Calculated properties

| Formula | Symmetry | System | Theory | Result |
|---|---|---|---|---|
| NaMg2Zr3 | P-6m2 | face: (0 0 1) | r2SCAN+rVV10 | share of the equilibrium shape on its main form of face 47 %; elongation of the equilibrium shape 1; sphericity of the equilibrium shape 0.86; share of the equilibrium shape on {0001} 47 % |
| NiFeHfTi2Mo18S41 | P1 | - | r²SCAN | density 4.80 g/cm³; energy above competing phases 85 meV/atom; cohesive energy 4.82 eV/atom; states at Fermi level 0.14 per eV per atom |
| NaAc3GeTe3 | I4132 | - | HSE06 | computed band gap 0.71 eV |
| Li11Ti5O16 | P-1 | - | HSE06 | computed least direct gap 1.18 eV |
| Pt33Te31 | R3m | - | r2SCAN+rVV10 | computed band gap 0.00 eV |
| Y3C2 (30-1) | C2/m | - | r²SCAN | surface energy 0.99 J/m² |
| Ni2Ga3 | P-3m1 | - | r²SCAN | net moment 0.00 μB per atom |
| Ag15CuTa15NbO48 | P1 | (010) surface | r²SCAN | surface energy 1.10 J/m² |
| Sr2SnSe5 | P21212 | - | r2SCAN+rVV10 | bulk modulus 40 GPa |
| InAlO3 | P63/mmc | - | HSE06 | computed least direct gap 4.44 eV; computed band gap with spin-orbit coupling 4.11 eV; density 5.83 g/cm³; energy above competing phases 36 meV/atom |
| AgGePH3I3 | Cc | carriers: holes | HSE06 with spin-orbit coupling where it matters, at 300 K | density-of-states mass of the holes in HSE06 0.60 mₑ |
| Ba2ZnH6 | P-3m1 | - | HSE06 | computed least direct gap 2.67 eV; computed band gap with spin-orbit coupling 2.50 eV |